Calculated properties

HSE gives orthorhombic BaCs2Sb2Sr (Pmma) (2 + 2 superlattice) an average distance d_avg from Ba to the 4 nearest atoms of 3.472 angstrom.